Simulation summary

tetragonal Pb₂WMoO₈ (space group I-4, tetragonal), (100) plane strained biaxially by -1.5% | PBE (remark: doubtful) | hole mass (harmonic mean over directions): 1.484 m_e